DFT results

Co2 cluster on a (101)-oriented α-cristobalite SiO2 substrate with an areal density of 4.9 Si-CH3/nm² by r2SCAN+rVV10 (remark: this method missed its lab check; reactions weren't searched for, so a lower one may exist) → energy of the surface-bond-breaking configuration relative to the lowest-energy intact configuration -1.30 eV
a 6-atom Co cluster on monolayer MoTe2 by r2SCAN+rVV10 (remark: this method missed its lab check; reactions weren't searched for, so a lower one may exist) → energy of the surface-bond-breaking configuration relative to the lowest-energy intact configuration -6.27 eV
Cu_6 cluster on NH2/H-terminated Si(100)-(2×1) (one NH2 and one H per dimer, all NH2 on the same side of the dimer row) by r2SCAN+rVV10 (remark: this method missed its lab check; reactions weren't searched for, so a lower one may exist) → energy of the surface-bond-breaking configuration relative to the lowest-energy intact configuration -1.21 eV
Co_6 on hydroxylated monoclinic HfO2(-111), terminal OH density 2.3 nm⁻², bridging OH density 2.3 nm⁻² by r2SCAN+rVV10 (remark: this method missed its lab check; reactions weren't searched for, so a lower one may exist) → energy of the surface-bond-breaking configuration relative to the lowest-energy intact configuration -0.76 eV
Ta_2 adsorbed on pristine rutile TiO2(110) by r2SCAN+rVV10 (remark: depends on the slab's thickness; this method missed its lab check; reactions weren't searched for, so a lower one may exist) → energy of the surface-bond-breaking configuration relative to the lowest-energy intact configuration -2.01 eV
supported 6-atom In cluster on adsorbate-free C54-TiSi2(001) by r2SCAN+rVV10 (remark: the thin slab distorts; the surface is metastable, as it has a lower form; this method missed its lab check; reactions weren't searched for, so a lower one may exist) → energy of the surface-bond-breaking configuration relative to the lowest-energy intact configuration 0.05 eV